{"formula": "NbTiSi2", "sg": "Pmmm", "xc": "PET-OMat-S (machine-learned potential)", "remark": "without LO-TO splitting", "ω_max(Γ) [1/cm]": 388}